compound & space group & method & formation enthalpy [eV atom⁻¹] \\
\hline
Nb$_2$RuAl$_3$ & P6$_3$/mmc, #194 & GGA-PBEsol & -0.5 \\